Cs2NaVCl6 (Fm-3m) by r2SCAN+U+rVV10 → shortest V–Cl distance 2.40 Å, shortest Na–Cl distance 2.73 Å, shortest Cs–Cl distance 3.63 Å
spinel Ho2MgSe4 by r2SCAN and r2SCAN+rVV10 → high-frequency dielectric constant 5.67, ionic contribution to the dielectric constant 6.87, refractive index 2.38, birefringence magnitude 0.000, normal-incidence reflectivity from ε∞ 0.167, electronic contribution to the polarizability 27.8 Å³ per formula unit
potassium dodecahydrododecaborate (Fm-3) by r2SCAN → strongest IR peak position 2565 cm⁻¹, integrated molar absorption coefficient of the strongest IR band 3652 km/mol, combined IR intensity of all vibrational modes 4366 km/mol, highest polar LO phonon frequency 2581 cm⁻¹
lanthanum ditelluride (Pma2), conduction electrons by r2SCAN + SOC (remark: The undoped crystal's own electrons and holes change the coefficient by 10 μV/K or more up to 10²⁰ per cm³ at 300 K, up to 10²⁰ at 600 K and up to 10²¹ at 900 K, and the second set's often at heavier doping and lower temperature too. Those values, of which some even have their sign reversed, hang on the overlap, and on giving electrons and holes the same relaxation time. r2SCAN can close a real gap. HSE06 gives these bands no gap) → Seebeck coefficient (1e+18 cm⁻³ doping, 300 K) 76 μV K⁻¹, Seebeck coefficient (1e+19 cm⁻³ doping, 300 K) 72 μV K⁻¹, Seebeck coefficient (1e+20 cm⁻³ doping, 300 K) 11 μV K⁻¹, Seebeck coefficient (1e+21 cm⁻³ doping, 300 K) -37 μV K⁻¹
BaYAuSe3 (Cmcm) by r2SCAN+rVV10 (remark: has imaginary modes) → most negative phonon frequency -17 cm⁻¹, phonon cutoff frequency 210 cm⁻¹, highest LO phonon frequency at Γ 210 cm⁻¹
calcium pyrotantalate (C2/m), at 600 kelvin by r2SCAN → intragrain lattice thermal conductivity along a for a grain size of 100 nm 2.6 W/m·K, b-axis lattice thermal conductivity of a single 100 nm grain 1.8 W/m·K, κL ∥ c (within one 100 nm grain) 2.0 W/m·K
CsGeTaS5 (P-1), holes by r2SCAN + SOC (remark: The undoped crystal's own electrons and holes change the coefficient by 10 μV/K or more up to 10¹⁸ per cm³ at 900 K, and the second set's often at heavier doping and lower temperature too. Those values hang on the gap, and on giving electrons and holes the same relaxation time. r2SCAN usually makes a gap too narrow. HSE06 gives these bands a gap of 1.70 eV) → Seebeck coefficient (1e+18 cm⁻³ doping, 900 K) 470 μV K⁻¹, Seebeck coefficient (1e+19 cm⁻³ doping, 900 K) 585 μV K⁻¹, Seebeck coefficient (1e+20 cm⁻³ doping, 900 K) 391 μV K⁻¹, Seebeck coefficient (1e+21 cm⁻³ doping, 900 K) 198 μV K⁻¹
SnGe2Si (I-42d), p-type carriers by HSE06 + SOC → Seebeck coefficient (1e+18 cm⁻³ doping, 900 K) 499 μV K⁻¹, Seebeck coefficient (1e+19 cm⁻³ doping, 900 K) 399 μV K⁻¹, Seebeck coefficient (1e+20 cm⁻³ doping, 900 K) 218 μV K⁻¹, Seebeck coefficient (1e+21 cm⁻³ doping, 900 K) 86 μV K⁻¹